a-InGaZnO4 (cooling rate 270 K/ps), O atom (bonded to 1 In and 2 Zn; 3.49 Å from the defect) at interstitial H (charge +1; as a hydroxyl; nearest metals In at 2.4 Å, In at 2.6 Å, Zn at 2.8 Å, Zn at 2.8 Å and Ga at 2.8 Å) by r²SCAN (remark: not checked against measurements; a learned potential made the glass; without the cell's charged background, about 0.2 eV higher per unit of positive charge; with the core hole its sign may differ) → initial-state chemical shift of the O 1s binding energy from its mean in the defect-free film -0.38 eV, initial-state contribution to the O 1s binding energy shift, referenced to the same atom with no defect present 0.16 eV